Calculated properties

intact Si–O bond close to the interface between amorphous SiO<sub>2</sub> and the amorphous InGaZnO<sub>4</sub> beneath it (model 2), 2.1 Å into the amorphous SiO2 from interface 1, total charge 0, reaction: Si-O + H2 → Si-H + H-O by HISS (remark: one path at one site in one model; may include a change elsewhere in the stack; the reactants have a lower arrangement; not checked against measurements) -> initial-state energy relative to the isolated neutral site and gas-phase H<sub>2</sub> 0.18 eV
intact Zn–O bond near the amorphous Al<sub>2</sub>O<sub>3</sub>/amorphous InGaZn<sub>4</sub>O<sub>7</sub> interface, 0.1 Å into the amorphous InGaZn4O7 from interface 2, total charge 0, reaction: Zn-O + H2 → Zn-H + H-O by DFT-HSE06 (remark: one path at one site in one model; not checked against measurements) -> initial-state energy relative to the isolated neutral site and gas-phase H<sub>2</sub> 0.73 eV, relative energy of the transition state (zero: separated neutral site and H<sub>2</sub> gas molecule) 1.65 eV, relative energy of the final state (zero: separated neutral site and H<sub>2</sub> gas molecule) 0.52 eV
O-vacancy defect near the interface of an amorphous La<sub>2</sub>O<sub>3</sub> film on amorphous SiO<sub>2</sub>, 1.8 Å into the amorphous La2O3 from interface 1, total charge 0, reaction: the O vacancy + H2 → 2 H on its cations by r²SCAN+rVV10 (remark: one path at one site in one model; a lower spin state wasn't relaxed; not checked against measurements) -> initial-state energy relative to the isolated neutral site and gas-phase H<sub>2</sub> -0.11 eV, relative energy of the transition state (zero: separated neutral site and H<sub>2</sub> gas molecule) 0.08 eV
intact In–O bond near the amorphous HfO<sub>2</sub>/amorphous InGaZn<sub>4</sub>O<sub>7</sub> interface, 0.7 Å into the amorphous InGaZn4O7 from interface 2, total charge 0, reaction: In-O + H2 → In-H + H-O by RPBE (remark: one path at one site in one model; not checked against measurements) -> initial-state energy relative to the isolated neutral site and gas-phase H<sub>2</sub> 0.57 eV, relative energy of the transition state (zero: separated neutral site and H<sub>2</sub> gas molecule) 1.99 eV, relative energy of the final state (zero: separated neutral site and H<sub>2</sub> gas molecule) 0.88 eV
a regular Al-O bond near the interface of amorphous Al2O3 on amorphous In3GaZn2O8, 2.8 Å into the amorphous Al2O3 from interface 2, total charge 0, reaction: Al-O + H2 → Al-H + H-O by r²SCAN+rVV10 (remark: one path at one site in one model; not checked against measurements) -> initial-state energy relative to the isolated neutral site and gas-phase H<sub>2</sub> 1.28 eV, relative energy of the transition state (zero: separated neutral site and H<sub>2</sub> gas molecule) 1.89 eV
O vacancy near the interface of monoclinic HfO<sub>2</sub>(001) on amorphous SiO<sub>2</sub>, 6.0 Å into the amorphous SiO2 from interface 1, total charge 0, reaction: Si-Si + H2 → Si-H + H-Si by HISS (remark: one path at one site in one model; an end point may not be fully relaxed; the path dips below its start; the reactants have a lower arrangement; not checked against measurements) -> initial-state energy relative to the isolated neutral site and gas-phase H<sub>2</sub> 0.11 eV
regular Al-O bond near the interface of Al2O3 on Ga-terminated GaAs(001), 1.2 Å into the amorphous Al2O3 from interface 1, the upper cation-terminated (001) face of GaAs against Al2O3, total charge 0, reaction: Al-O + H2 → Al-H + H-O by RPBE (remark: one path at one site in one model; not checked against measurements) -> initial-state energy relative to the isolated neutral site and gas-phase H<sub>2</sub> 1.01 eV, relative energy of the transition state (zero: separated neutral site and H<sub>2</sub> gas molecule) 1.94 eV, relative energy of the final state (zero: separated neutral site and H<sub>2</sub> gas molecule) 1.46 eV
a regular Al-O bond near the interface of Al2O3 on As-terminated In0.5Ga0.5As(001), 1.0 Å into the amorphous Al2O3 from interface 1, the upper As-terminated (001) face of In0.5Ga0.5As against Al2O3, total charge 0, reaction: Al-O + H2 → Al-H + H-O by HISS (remark: one path at one site in one model; the bonds that change differ from those named; not checked against measurements) -> initial-state energy relative to the isolated neutral site and gas-phase H<sub>2</sub> 0.12 eV, relative energy of the transition state (zero: separated neutral site and H<sub>2</sub> gas molecule) 2.26 eV, relative energy of the final state (zero: separated neutral site and H<sub>2</sub> gas molecule) 2.06 eV
regular Al-O bond near the interface between a-Al<sub>2</sub>O<sub>3</sub> and the bixbyite-structure In<sub>2</sub>O<sub>3</sub>(001) beneath it, 2.8 Å into the amorphous Al2O3 from interface 1, total charge 0, reaction: Al-O + H2 → Al-H + H-O by DFT-HSE06 (remark: one path at one site in one model; the bonds that change differ from those named; not checked against measurements) -> initial-state energy relative to the isolated neutral site and gas-phase H<sub>2</sub> 1.15 eV, relative energy of the transition state (zero: separated neutral site and H<sub>2</sub> gas molecule) 2.02 eV, relative energy of the final state (zero: separated neutral site and H<sub>2</sub> gas molecule) 1.31 eV
a regular Zn-O bond near the interface of amorphous Al2O3 on amorphous InGa3Zn2O8, 0.5 Å into the amorphous InGa3Zn2O8 from interface 2, total charge 0, reaction: Zn-O + H2 → Zn-H + H-O by RPBE (remark: one path at one site in one model; the H2 is bound to the site; the start is hardly a minimum; not checked against measurements) -> initial-state energy relative to the isolated neutral site and gas-phase H<sub>2</sub> 1.76 eV
a regular Ga-O bond near the interface of amorphous Al2O3 on amorphous InGaZnO4, 1.1 Å into the amorphous InGaZnO4 from interface 2, total charge 0, reaction: Ga-O + H2 → Ga-H + H-O by DFT-r2SCAN (remark: one path at one site in one model; may include a change elsewhere in the stack; the bonds that change differ from those named; not checked against measurements) -> initial-state energy relative to the isolated neutral site and gas-phase H<sub>2</sub> 1.31 eV, relative energy of the transition state (zero: separated neutral site and H<sub>2</sub> gas molecule) 1.92 eV, relative energy of the final state (zero: separated neutral site and H<sub>2</sub> gas molecule) 1.80 eV
near-interface V_O in a HfO<sub>2</sub>/SiO<sub>2</sub>/Si(001) heterostructure, 1.1 Å into the amorphous HfO2 from interface 2, the first interface of SiO2 with HfO2, total charge 0, reaction: the O vacancy + H2 → 2 H on its cations by DFT-r2SCAN (remark: one path at one site in one model; the start was held apart, and is no minimum; the H2 is bound to the site; not checked against measurements) -> initial-state energy relative to the isolated neutral site and gas-phase H<sub>2</sub> 0.70 eV
regular Si-Ge bond near the interface of SiO2 on Ge(001), 0.2 Å into the amorphous SiO2 from interface 2, total charge 0, reaction: Si-Ge + H2 → Si-H + H-Ge by DFT-r2SCAN (remark: one path at one site in one model; the reactants have a lower arrangement; not checked against measurements) -> initial-state energy relative to the isolated neutral site and gas-phase H<sub>2</sub> 0.08 eV
a regular Zn-O bond near the interface of amorphous HfO2 on amorphous InGaZnO4, 0.4 Å into the amorphous HfO2 from interface 1, total charge 0, reaction: Zn-O + H2 → Zn-H + H-O by HISS (remark: one path at one site in one model; the reactants have a lower arrangement; not checked against measurements) -> initial-state energy relative to the isolated neutral site and gas-phase H<sub>2</sub> 1.45 eV
regular Si-O bond near the interface of SiO2 on the polar faces of GaN, 1.3 Å into the amorphous SiO2 from interface 1, the Ga face, (0001), of GaN against SiO2, total charge 0, reaction: among the atoms of Si-O + H2, a step that breaks Ga-O and H-H and forms Ga-H and O-H by DFT-r2SCAN (remark: one path at one site in one model; not checked against measurements) -> initial-state energy relative to the isolated neutral site and gas-phase H<sub>2</sub> -0.03 eV, relative energy of the final state (zero: separated neutral site and H<sub>2</sub> gas molecule) 0.18 eV
regular Ga-O bond near the interface of amorphous SiO2 on β-Ga2O3(010), 1.5 Å into the β-Ga2O3 from interface 1, total charge 0, reaction: Ga-O + H2 → Ga-H + H-O by HISS (remark: one path at one site in one model; not checked against measurements) -> initial-state energy relative to the isolated neutral site and gas-phase H<sub>2</sub> 0.90 eV, relative energy of the transition state (zero: separated neutral site and H<sub>2</sub> gas molecule) 2.24 eV, relative energy of the final state (zero: separated neutral site and H<sub>2</sub> gas molecule) 1.57 eV
O-vacancy defect near the interface of an amorphous Al<sub>2</sub>O<sub>3</sub> film on amorphous SiO<sub>2</sub>, 0.9 Å into the amorphous SiO2 from interface 1, total charge 0, reaction: Si-Si + H2 → Si-H + H-Si by RPBE (remark: one path at one site in one model; not checked against measurements) -> initial-state energy relative to the isolated neutral site and gas-phase H<sub>2</sub> 0.20 eV, relative energy of the transition state (zero: separated neutral site and H<sub>2</sub> gas molecule) 2.85 eV, relative energy of the final state (zero: separated neutral site and H<sub>2</sub> gas molecule) 1.19 eV
V_O defect in the interface region of Al<sub>2</sub>O<sub>3</sub> on GaN(0001), 1.1 Å into the amorphous Al2O3 from interface 1, the Ga face, (0001), of GaN against Al2O3, total charge 0, reaction: the O vacancy + H2 → 2 H on its cations by HISS (remark: one path at one site in one model; not checked against measurements) -> initial-state energy relative to the isolated neutral site and gas-phase H<sub>2</sub> 0.79 eV, relative energy of the transition state (zero: separated neutral site and H<sub>2</sub> gas molecule) 1.22 eV, relative energy of the final state (zero: separated neutral site and H<sub>2</sub> gas molecule) -0.99 eV
O-vacancy defect near the interface of an amorphous HfO<sub>2</sub> film on amorphous Al<sub>2</sub>O<sub>3</sub>, 5.0 Å into the amorphous Al2O3 from interface 1, total charge 0, reaction: the O vacancy + H2 → 2 H on its cations by r²SCAN+rVV10 (remark: one path at one site in one model; may include a change elsewhere in the stack; not checked against measurements) -> initial-state energy relative to the isolated neutral site and gas-phase H<sub>2</sub> 2.64 eV, relative energy of the transition state (zero: separated neutral site and H<sub>2</sub> gas molecule) 3.17 eV, relative energy of the final state (zero: separated neutral site and H<sub>2</sub> gas molecule) -0.47 eV
a regular Si-O bond near the interface of SiO2 on Si0.5Ge0.5(001) strained to Si, 0.6 Å into the Si0.5Ge0.5 from interface 1, total charge 0, reaction: Si-O + H2 → Si-H + H-O by r²SCAN+rVV10 (remark: one path at one site in one model; the reactants have a lower arrangement; not checked against measurements) -> initial-state energy relative to the isolated neutral site and gas-phase H<sub>2</sub> 0.12 eV
O vacancy near the interface of SiO<sub>2</sub> on polar 4H-SiC surfaces, 3.1 Å into the amorphous SiO2 from interface 1, the Si face, (0001), of 4H-SiC against SiO2, total charge 0, reaction: Si-Si + H2 → Si-H + H-Si by DFT-r2SCAN (remark: one path at one site in one model; not checked against measurements) -> initial-state energy relative to the isolated neutral site and gas-phase H<sub>2</sub> 0.64 eV, relative energy of the transition state (zero: separated neutral site and H<sub>2</sub> gas molecule) 2.28 eV, relative energy of the final state (zero: separated neutral site and H<sub>2</sub> gas molecule) -0.21 eV
O vacancy close to the Si(001)/Si<sub>4</sub>O<sub>5</sub>N<sub>2</sub> interface, 1.9 Å into the amorphous Si4O5N2 from interface 1, total charge 0, reaction: Si-Si + H2 → Si-H + H-Si by r²SCAN+rVV10 (remark: one path at one site in one model; not checked against measurements) -> initial-state energy relative to the isolated neutral site and gas-phase H<sub>2</sub> 0.27 eV, relative energy of the transition state (zero: separated neutral site and H<sub>2</sub> gas molecule) 2.04 eV, relative energy of the final state (zero: separated neutral site and H<sub>2</sub> gas molecule) -0.07 eV